Calculated properties

| formula | space group | case | functional | remark | result |
|---|---|---|---|---|---|
| (10-1) BiSbTe3 surface | P21/m | top layer Te, then Te and Sb | r2SCAN+rVV10 | - | mean in-plane tensile surface stress 0.0 N/m |
| SrIn2S4 | Fddd | In-on-S antisite defect, Wyckoff site 32h, x = 0.02, y = -0.0, z = 0.66 | DD-RSH-CAM | further charges may be stable | (3+/1+) transition level above the valence band 1.66 eV; (3+/1+) transition level below the conduction band 2.17 eV; (1+/0) donor level above the valence band 2.87 eV; (1+/0) donor level below the conduction band 0.95 eV; (0/1−) acceptor level above the valence band 3.00 eV; (0/1−) acceptor level below the conduction band 0.83 eV |
| In4Te3Se | P2/c | (10-1) surface, ending in In4Te3Se over In4Te3Se | r2SCAN+rVV10 | - | workfunction 4.43 eV |
| CoPt3 | Pm-3m | dilute Nb solute | r2SCAN | it replaces Co | solution enthalpy at the solid solubility limit 0.38 eV; ΔV 5.3 Å³ per solute atom |